Calculated properties

When Nd2Co2Al (space group Immm) is calculated with DFT (PBEsol), the ΔE$_{f}$ is -0.24 eV per atom. When BiScO4 (space group I41md) is calculated with hybrid DFT (HSE06), the ΔE$_{f}$ is -1.96 eV per atom. When chalcopyrite CuAlS$_{2}$ (space group I-42d, No. 122) is calculated with r2SCAN+rVV10, the ΔE$_{f}$ is -0.97 eV per atom. We ran DFT (r2SCAN) on monoclinic Sr$_{5}$YO$_{6}$ (space group C2/m, No. 12) and found that its ΔE$_{f}$ is -2.98 eV per atom. We ran DFT (r2SCAN) on monoclinic AgCuS$_{3}$ (space group C2/c, No. 15) and found that its ΔE$_{f}$ is -0.04 eV per atom. When Sb3OS3 (space group P63/m) is calculated with r2SCAN+rVV10, the ΔE$_{f}$ is -0.41 eV per atom. We ran DFT (r2SCAN) on PrCo3Ni2 (space group P6/mmm) and found that its ΔE$_{f}$ is -0.04 eV per atom. When glaserite-type Tl2MoO4 (space group P-3m1) is calculated with DFT (r2SCAN), the ΔE$_{f}$ is -1.67 eV per atom. We ran HSE06+D3 on NaInO2 (space group R-3m) and found that its ΔE$_{f}$ is -1.80 eV per atom. When ZnInGaTe4 (space group I-4) is calculated with hybrid DFT (HSE06), the ΔE$_{f}$ is -0.50 eV per atom. When rhombohedral BaCu$_{4}$As$_{2}$ (space group R-3m, No. 166) is calculated with DFT (r2SCAN), the ΔE$_{f}$ is -0.40 eV per atom. When Sc3Ge7 (space group Cmmm) is calculated with DFT (r2SCAN), the ΔE$_{f}$ is -0.46 eV per atom. When orthorhombic Ba$_{5}$In$_{4}$Te$_{4}$S$_{7}$ (space group Imm2, No. 44) is calculated with hybrid DFT (HSE06), the ΔE$_{f}$ is -1.49 eV per atom. When monoclinic Ho$_{4}$MgS$_{7}$ (space group C2/m, No. 12) is calculated with r2SCAN+rVV10, the ΔE$_{f}$ is -2.28 eV per atom. We ran DFT (r2SCAN) on tetragonal LiTi$_{4}$N$_{5}$ (space group I4/m, No. 87) and found that its ΔE$_{f}$ is -1.79 eV per atom. When tetragonal Cu$_{2}$CdSiSe$_{4}$ (space group I-42m, No. 121) is calculated with DFT (r2SCAN), the ΔE$_{f}$ is -0.47 eV per atom.